Task: estimate the r2SCAN, from the optical spectrum result for tetragonal NbMo$_{2}$Al in P4$_{2}$/mmc.
Answer: plasma frequency of the conduction electrons 3.05 eV

Q: What does r2SCAN+rVV10, from the optical spectrum give for orthorhombic BiF$_{4}$ in Cmce?
A: The plasma frequency of the conduction electrons is 3.23 eV.

Q: What does r2SCAN, from the optical spectrum give for orthorhombic Y$_{2}$Mo$_{3}$Sn$_{4}$ in Immm (wavelength: 250, thickness: 10)?
A: The plasma frequency of the conduction electrons is 2.62 eV.

Q: What does r2SCAN+rVV10, from the optical spectrum give for monoclinic CoTeSeCl in C2/m?
A: The plasma frequency of the conduction electrons is 2.61 eV.

Task: estimate the r2SCAN, from the optical spectrum result for trigonal Li$_{8}$AlN in P3m1 (wavelength: 800, thickness: 10).
Answer: plasma frequency of the conduction electrons 5.13 eV

Q: What does r2SCAN+rVV10, from the optical spectrum give for Ca2InN in Cmcm (wavelength: 633, thickness: 10)?
A: The plasma frequency of the conduction electrons is 2.84 eV.

Task: estimate the PBE, from the optical spectrum result for half-Heusler LiAuSb (wavelength: 633, thickness: 10).
Answer: plasma frequency of the conduction electrons 6.00 eV

Q: What does PBEsol, from the optical spectrum give for tetragonal Li$_{2}$CaPd$_{2}$ in I4/mmm (wavelength: 633, thickness: 10)?
A: The plasma frequency of the conduction electrons is 4.44 eV.

Task: estimate the r2SCAN+rVV10, from the optical spectrum result for tetragonal BaMg$_{2}$In$_{2}$ in I4/mmm.
Answer: plasma frequency of the conduction electrons 4.63 eV

Q: What does r2SCAN+rVV10, from the optical spectrum give for rhombohedral Li$_{2}$ZnGa in R$\bar{3}$m?
A: The plasma frequency of the conduction electrons is 7.13 eV.

Task: estimate the r2SCAN, from the optical spectrum result for orthorhombic BaCaPt in Pnma.
Answer: plasma frequency of the conduction electrons 2.19 eV

Q: What does r2SCAN, from the optical spectrum give for tetragonal Mg$_{2}$Hg$_{2}$In in I4mm?
A: The plasma frequency of the conduction electrons is 8.21 eV.